{"formula": "LiSnS2", "sg": "R-3m", "case": "(10-10) surface, 6.5 Å film", "xc": "TASK", "D(E) averaged from about 0.2 eV below to about 0.2 eV above EF [states/eV per atom]": 0.187}
{"formula": "CaCuRuSi₂", "case": "(100)-oriented slab, about 8 Å thick, with La for the outermost Ca", "xc": "DFT-PBEsol", "remark": "doubtful", "D(E) averaged from about 0.2 eV below to about 0.2 eV above EF [states/eV per atom]": 0.538}
{"formula": "hcp erbium", "case": "(0001) surface plane, 8.6 Å film", "xc": "DFT-PBEsol", "remark": "doubtful", "D(E) averaged from about 0.2 eV below to about 0.2 eV above EF [states/eV per atom]": 8.487, "spin polarisation of the electronic states near the Fermi level [%]": -88.08, "maximum site-projected spin moment [Bohr magnetons]": 2.225}
{"formula": "trigonal CO₂Zr₆", "sg": "P-31m", "case": "(10-10) surface plane, 4.9 Å film", "xc": "DFT-HSE06", "D(E) averaged from about 0.2 eV below to about 0.2 eV above EF [states/eV per atom]": 0.668}
{"formula": "P₄SY₅", "case": "(100)-oriented slab, about 9 Å thick ({310} on the underlying cubic axes), with Sc for the outermost Y", "xc": "DFT-HSE06", "D(E) averaged from about 0.2 eV below to about 0.2 eV above EF [states/eV per atom]": 0.210}
{"formula": "rhombohedral Co₂Ni₂Ru₃", "sg": "R-3m", "xc": "DFT-r2SCAN", "D(E) averaged from about 0.2 eV below to about 0.2 eV above EF [states/eV per atom]": 1.218, "spin polarisation of the electronic states near the Fermi level [%]": -14.28, "maximum site-projected spin moment [Bohr magnetons]": 1.983}
{"formula": "trigonal AlSi₂Y", "sg": "P-3m1", "case": "(10-11) surface plane, 13.5 Å film", "xc": "DFT-r2SCAN", "remark": "doubtful", "D(E) averaged from about 0.2 eV below to about 0.2 eV above EF [states/eV per atom]": 0.416}
{"formula": "tetragonal Ba₄PSn", "sg": "P4/mmm", "case": "(101) surface plane, 18.2 Å film", "xc": "DFT-HSE06", "D(E) averaged from about 0.2 eV below to about 0.2 eV above EF [states/eV per atom]": 0.489}
{"formula": "tetragonal Al₃Sc₅", "sg": "P4/mmm", "case": "(110) surface plane, 4.4 Å film", "xc": "DFT-PBEsol", "D(E) averaged from about 0.2 eV below to about 0.2 eV above EF [states/eV per atom]": 1.544}
{"formula": "tetragonal Au₂CaSi₂", "sg": "I4/mmm", "case": "(100) surface plane, 6.5 Å film", "xc": "DFT-r2SCAN", "remark": "doubtful", "D(E) averaged from about 0.2 eV below to about 0.2 eV above EF [states/eV per atom]": 0.331}
{"formula": "Ti2Pt2In", "sg": "P4/mbm", "case": "(100) surface, 7.4 Å film", "xc": "DFT-PBEsol", "D(E) averaged from about 0.2 eV below to about 0.2 eV above EF [states/eV per atom]": 1.103}
{"formula": "hexagonal GeSi₂Ti₃Zr₃", "sg": "P-62m", "case": "(10-10) surface plane, 18.2 Å film", "xc": "DFT-PBEsol", "D(E) averaged from about 0.2 eV below to about 0.2 eV above EF [states/eV per atom]": 0.854}
{"formula": "hexagonal CuNbPt", "sg": "P-6m2", "case": "(11-20) surface plane, 6.5 Å film", "xc": "r2SCAN+SOC", "D(E) averaged from about 0.2 eV below to about 0.2 eV above EF [states/eV per atom]": 0.753}
{"formula": "orthorhombic Ge₂IrNi", "sg": "Pmc2₁", "case": "(010) surface plane, 11.9 Å film", "xc": "optB86b-vdW", "D(E) averaged from about 0.2 eV below to about 0.2 eV above EF [states/eV per atom]": 0.351}
{"formula": "tetragonal Al₂FeMn", "sg": "I-4m2", "case": "(100) surface plane, 3.6 Å film", "xc": "DFT-r2SCAN", "D(E) averaged from about 0.2 eV below to about 0.2 eV above EF [states/eV per atom]": 0.602, "spin polarisation of the electronic states near the Fermi level [%]": -5.68, "maximum site-projected spin moment [Bohr magnetons]": 3.459}
{"formula": "tetragonal IrNb₅Rh₄", "sg": "P4/mmm", "case": "(110) surface plane, 8.0 Å film", "xc": "GAM", "D(E) averaged from about 0.2 eV below to about 0.2 eV above EF [states/eV per atom]": 1.080}
{"formula": "PdNi2P", "sg": "Cmcm", "xc": "SCAN+rVV10", "D(E) averaged from about 0.2 eV below to about 0.2 eV above EF [states/eV per atom]": 0.420}
{"formula": "hexagonal IrLaZn", "sg": "P-6m2", "case": "(11-20) surface plane, 6.5 Å film", "xc": "DFT-PBEsol", "D(E) averaged from about 0.2 eV below to about 0.2 eV above EF [states/eV per atom]": 0.430}
{"formula": "orthorhombic AlCoLa", "sg": "Pbcm", "case": "(100) surface plane, 11.1 Å film", "xc": "r2SCAN+rVV10", "D(E) averaged from about 0.2 eV below to about 0.2 eV above EF [states/eV per atom]": 0.732}
{"formula": "tetragonal HfNTa", "sg": "P4/nmm", "case": "(100) surface plane, 4.9 Å film", "xc": "DFT-HSE06", "D(E) averaged from about 0.2 eV below to about 0.2 eV above EF [states/eV per atom]": 0.475}
{"formula": "tetragonal As₃Sc₂Ti", "sg": "I4/mmm", "case": "(110) surface plane, 8.0 Å film", "xc": "DFT-HSE06", "D(E) averaged from about 0.2 eV below to about 0.2 eV above EF [states/eV per atom]": 0.202}
{"formula": "tetragonal Ag₃BaSn", "sg": "I4mm", "case": "(100) surface plane, 5.0 Å film", "xc": "mTASK", "D(E) averaged from about 0.2 eV below to about 0.2 eV above EF [states/eV per atom]": 0.450}
{"formula": "tetragonal CdZr", "sg": "P4/nmm", "case": "(110) surface plane, 4.3 Å film", "xc": "DFT-HSE06", "D(E) averaged from about 0.2 eV below to about 0.2 eV above EF [states/eV per atom]": 0.902}
{"formula": "CoNiCu2", "sg": "P-6m2", "case": "(11-20) surface, 3.7 Å film", "xc": "HISS", "D(E) averaged from about 0.2 eV below to about 0.2 eV above EF [states/eV per atom]": 0.216, "spin polarisation of the electronic states near the Fermi level [%]": -11.82}
{"formula": "rhombohedral BaP₂Zr", "sg": "R-3m", "case": "(11-20) surface plane, 5.9 Å film", "xc": "DFT-r2SCAN", "D(E) averaged from about 0.2 eV below to about 0.2 eV above EF [states/eV per atom]": 0.496}
{"formula": "tetragonal Ag₃Zr₂", "sg": "I4/mmm", "case": "(110) surface plane, 4.7 Å film", "xc": "DFT-r2SCAN", "D(E) averaged from about 0.2 eV below to about 0.2 eV above EF [states/eV per atom]": 0.811}
{"formula": "Ti2SnN", "sg": "R3m", "case": "(11-20) surface, 9.2 Å film", "xc": "MS-B86bl", "D(E) averaged from about 0.2 eV below to about 0.2 eV above EF [states/eV per atom]": 0.568}
{"formula": "tetragonal FeTi₄Zn", "sg": "P4/mmm", "case": "(101) surface plane, 11.3 Å film", "xc": "optB86b-vdW", "D(E) averaged from about 0.2 eV below to about 0.2 eV above EF [states/eV per atom]": 0.906}
{"formula": "monoclinic GaInTi₄", "sg": "C2/m", "xc": "mTASK", "D(E) averaged from about 0.2 eV below to about 0.2 eV above EF [states/eV per atom]": 0.555}
{"formula": "monoclinic Ga₃PdSn", "sg": "P2₁/m", "case": "(010) surface plane, 7.8 Å film", "xc": "DFT-PBEsol", "D(E) averaged from about 0.2 eV below to about 0.2 eV above EF [states/eV per atom]": 0.303}
{"formula": "orthorhombic AlGa₂Sr", "sg": "Pnma", "case": "(110) surface plane, 9.1 Å film", "xc": "DFT-HSE06", "D(E) averaged from about 0.2 eV below to about 0.2 eV above EF [states/eV per atom]": 0.327}
{"formula": "SrIrGe3", "sg": "I4mm", "xc": "DFT-PBEsol", "D(E) averaged from about 0.2 eV below to about 0.2 eV above EF [states/eV per atom]": 0.340}